Crystal, Case, Method, Remark, Segregation energy from a substitutional site in bulk NiAl (negative if bound) [eV]
Mn-for-Ni substitution at the Σ9 (221)[1-10] STGB of CsCl-type NiAl, "substituting for Ni 2.8 Å from the boundary plane, one solute atom per 0.74 nm²", r2SCAN, not checked against measurements, -0.17